Simulation summary

Calculations on wolframite-type GaTaO4 (P2/c) (+1% biaxial strain in the (010) plane) with r²SCAN yield a mean atomic volume of 10.7 Å^3/atom.
Calculations on monoclinic Cu2SnTe3 (Cc, monoclinic) (ε_[001] = -3%, uniaxial) with r²SCAN yield a unit-cell parameter a of 7.477 Å, a cell length b of 13.13 Å, a unit cell dimension c of 7.290 Å, a mass per unit volume of 6.132 g/cc, a mean nearest-neighbor separation of 2.596 Å and a d_min(Te–first shell) of 2.550 Å. As measured, unstrained Cu2SnTe3 (phase not stated) has a density of 6.31 g/cm³ (X-ray).
With HSE, we obtain for monoclinic C6Cl4S6Ru2 (C2/m, monoclinic) (at a pressure of 2 GPa) (remark: doubtful) an electron effective mass of 0.92 m0.
Calculations on trigonal In2GaAlN4 (P3m1, trigonal) with PET-OMAD-S (machine-learned potential) yield a bulk modulus of 153 GPa.
With PBEsol+D3, we obtain for monoclinic Ag2ZnSiS4 (Pc, monoclinic) (+1.5% strain along the [001] axis, no transverse cell relaxation) a directionally averaged hole effective mass (harmonic mean) of 0.930 m0.
Calculations on orthorhombic Ta6NbMo5 (Immm, orthorhombic) with GGA-PBEsol (remark: without LO-TO splitting) yield a top zone-centre optical mode of 234 cm-1.
Calculations on trigonal ordered ZnSe0.8Te0.2 (P3m1, trigonal) with Stillinger-Weber (force field) yield a bulk modulus of 74 GPa.
With GGA-PBEsol, we obtain for roquesite (CuInS2) (ε_[100] = +3%, uniaxial) an elastic strain energy of 2.537 meV/atom and a uniaxial stress (+ tensile, − compressive) of 1.392 GPa.